Calculated properties

Compound, Case, Method, Remark, ⁶⁷Zn NMR quadrupolar coupling parameter C_Q [MHz]
amorphous InGaZnO4 (cooled at 270 K/ps), "Zn atom (bonded to 4 O; 3.83 Å from the defect) at interstitial H (charge -1; as H on metal; nearest metals Zn at 1.7 Å, Zn at 1.7 Å, Zn at 2.4 Å, Zn at 2.5 Å and Zn at 3.0 Å)", LAK on r²SCAN geometries, such values missed their lab check; a learned potential made the glass; usually not the lowest form at this charge, 25.0